[TASK] Cs2Au2ZnHgTe4 (C222): harmonic mean of the directional hole effective masses = 0.685 m₀
[PBEsol] Ba2RuInO6 (Fm-3m) (remark: not the ground state; doubtful: the gap is so narrow that the bands may be inverted): harmonic mean of the directional hole effective masses = 2.025 m₀
[LDA] OsAs4 (C2221) (remark: doubtful: the gap is so narrow that the bands may be inverted): harmonic mean of the directional hole effective masses = 0.417 m₀
[LDA] MgBiS2I (C2/m): harmonic mean of the directional hole effective masses = 0.629 m₀
[r2SCAN] BaLaScHfO6 (R3): harmonic mean of the directional hole effective masses = 2.139 m₀, highest Γ-point phonon frequency of the simulation cell = 635.9 cm⁻¹
[rev-vdW-DF2] As2S2Se (R3m) (remark: doubtful: two programs disagree under rev-vdW-DF2): harmonic mean of the directional hole effective masses = 0.618 m₀
[MS1] AgScSnO4 (I-4) (remark: doubtful): harmonic mean of the directional hole effective masses = 4.664 m₀
[r2SCAN] Cs3RbAu2As2 (Pm): harmonic mean of the directional hole effective masses = 1.164 m₀